Calculated properties

formula  space group  theory  remark  result
K3AgZr2Se6  C2/m, #12  r²SCAN+rVV10  -  nearest-neighbour bond length d(Zr–Se) 2.71 Å; nearest-neighbour bond length d(Ag–Se) 2.87 Å; nearest-neighbour bond length d(K–Se) 3.14 Å
VFeB  P-62m, #189  r2SCAN meta-GGA  -  nearest-neighbour bond length d(Fe–B) 2.07 Å; nearest-neighbour bond length d(V–B) 2.29 Å
Ca3Ti2O7  Imm2, #44  r2SCAN meta-GGA  -  bulk modulus B 134 GPa
CeRhSe3  Pnma, #62  r2SCAN meta-GGA  -  total magnetic moment per atom 0.0 μB per atom
C13H18N4O3S  P-1, #2  r²SCAN + spin-orbit coupling  -  spin-orbit-induced spin splitting in the valence band 0.00 meV; k-linear spin-splitting coefficient of the valence band 0.00 eV Å; conduction-electron spin splitting 0.00 meV; k-linear conduction-band spin-splitting coefficient 0.00 eV Å
Ca4PtCu3  Pmm2, #25  r2SCAN meta-GGA  -  shortest Cu–Cu bond length 2.43 Å; nearest-neighbour bond length d(Pt–Cu) 2.54 Å; nearest-neighbour bond length d(Ca–Cu) 2.96 Å; nearest-neighbour bond length d(Ca–Pt) 2.99 Å
TiSb(PO4)3  R3c, #161  r²SCAN shifted to the HSE06 gap  -  refractive index at 589 nm (E ⊥ c) 1.75; index of refraction for c-polarized light (589 nm) 1.73
Rb3ZnO3  C2/m, #12  r2SCAN meta-GGA  -  on-site magnetic moment m_Zn 0.10 μB
CsRbGd2Te4  P-6m2, #187  r²SCAN+rVV10  -  mean Gd spin magnetic moment including the spin polarization it induces 7 μB
lawsonite (CaAl2Si2O7(OH)2·H2O)  Cmcm, #63  r2SCAN meta-GGA  -  Al NQCC (absolute value) 5.97 MHz; highest NQR transition frequency for Al 1.74 MHz; principal component of the electric field gradient at the silicon site 2.51 ×10²¹ V/m²; EFG asymmetry (Si) 0.29
HfTi2Zn9  R-3m, #166  r2SCAN meta-GGA  metallic, and in good metals electrons carry most of the heat  K/G 1.68; compressional wave velocity 5.14 km s⁻¹; sound velocity v_T (shear mode) 2.97 km s⁻¹; mean sound velocity v_m 3.29 km s⁻¹; Debye characteristic temperature 398 K; κ_min 1.0 W/mK
ScNi8  I4/mmm, #139  r2SCAN meta-GGA  -  scandium 3d occupation number per atom 2.1; occupied Sc 3d band centre relative to E_F -2.69 eV; nickel 3d occupation number per atom 8.8; occupied Ni 3d band centre relative to E_F -2.12 eV